DFT results

[GFN1-xTB (tight binding)] InB₅N₃P₃ (P3m1, No. 156): electronic density of states near the Fermi level (within about 0.4 eV) = 0.083 states/eV per atom
[DFT-LDA] Cs₂LiOs₂O₆ (R-3, No. 148): electronic density of states near the Fermi level (within about 0.4 eV) = 0.658 states/eV per atom, spin polarization near E_F = 3.17 %, largest local magnetic moment (spin contribution) = 0.132 μB
[GGA-PBE] In (Pm-3m, No. 221): electronic density of states near the Fermi level (within about 0.4 eV) = 0.555 states/eV per atom
[GGA-PBEsol] Th2ZnN3 (Immm): electronic density of states near the Fermi level (within about 0.4 eV) = 0.220 states/eV per atom
[vdW-DF-cx] Th₂AlH₄ (I4/mcm, No. 140): electronic density of states near the Fermi level (within about 0.4 eV) = 0.297 states/eV per atom
[GGA-PBEsol] PtSe2 (Pa-3), at 3 GPa: electronic density of states near the Fermi level (within about 0.4 eV) = 0.563 states/eV per atom
[GGA-PBE] Ti3SiSe8 (C2/m): electronic density of states near the Fermi level (within about 0.4 eV) = 0.349 states/eV per atom
[PBE+D3(BJ)] ordered Zr₀.₅Ti₀.₅Te₂ (Cmc2₁, No. 36): electronic density of states near the Fermi level (within about 0.4 eV) = 0.630 states/eV per atom
[GGA-PBEsol] PtCu3Al8 (C222), +0.75% biaxial strain in the (001) plane: electronic density of states near the Fermi level (within about 0.4 eV) = 0.383 states/eV per atom, ΔE vs. the undeformed cell = 0.963 meV/atom, average in-plane stress (σ_xx + σ_yy)/2 (tensile > 0) = 1.283 GPa
[GGA-PBEsol] Rh₂Al₅ (P6₃/mmc, No. 194), +0.5% biaxial strain parallel to (10-10): electronic density of states near the Fermi level (within about 0.4 eV) = 0.174 states/eV per atom, ΔE vs. the undeformed cell = 0.638 meV/atom, average in-plane stress (σ_xx + σ_yy)/2 (tensile > 0) = 1.375 GPa
[GGA-PBEsol] Zr10AlPb6Sn (P-31m), +2.25% uniaxial strain along [11-20]: electronic density of states near the Fermi level (within about 0.4 eV) = 0.616 states/eV per atom, ΔE vs. the undeformed cell = 5.669 meV/atom, uniaxial stress σ (positive in tension) = 3.623 GPa
[optB88-vdW] Nb3AlC2 (P63/mmc), +2% biaxial strain in the (0001) plane: electronic density of states near the Fermi level (within about 0.4 eV) = 0.362 states/eV per atom